Simulation summary

compound, symmetry, functional, remark, result
2H-AgGaO2, P63/mmc, r²SCAN with spin–orbit coupling, "The undoped crystal's own electrons and holes change the coefficient by 10 μV/K or more up to 10¹⁸ per cm³ at 900 K, and the second set's often at heavier doping and lower temperature too. Those values hang on the gap, and on giving electrons and holes the same relaxation time. r2SCAN usually makes a gap too narrow. HSE06 gives these bands a gap of 2.05 eV", intrinsic Seebeck coefficient along the a axis at 600 K -420 uV/K; Seebeck coefficient along c at zero doping and T = 600 K -708 uV/K
GaGeSe, No. 166, r²SCAN with spin–orbit coupling, "The undoped crystal's own electrons and holes change the coefficient by 10 μV/K or more up to 10¹⁸ per cm³ at 900 K, and the second set's often at heavier doping and lower temperature too. Those values hang on the gap, and on giving electrons and holes the same relaxation time. r2SCAN usually makes a gap too narrow. HSE06 gives these bands a gap of 0.98 eV", intrinsic Seebeck coefficient along the a axis at 300 K -740 uV/K